Computed values

* ZrNiAs (P6<sub>3</sub>/mmc, #194): DFT (r2SCAN) g(E<sub>F</sub>) 0.094 per eV per atom